Calculated properties

## MoW3Te8 [Imm2, No. 44]
rev-vdW-DF2 results
remark: doubtful
orientationally averaged effective hole mass (harmonic average): 0.525 m_0

## TaNbW2 [F-43m, No. 216]
DFT-PBEsol results
lattice parameter a: 6.411 Å
ρ: 16.17 g/cm^3
average nearest-neighbor distance ⟨dNN⟩: 2.776 Å

## TaW2MoSe8 [P-6m2, No. 187]
DFT (LDA) results
density of electronic states g(E) within roughly 0.4 eV on either side of the Fermi level: 0.203 states/eV per atom

## Al4PAs3 [P3m1, No. 156]
PET-OMat-S (machine-learned potential) results
ΔHf: -0.51 eV/atom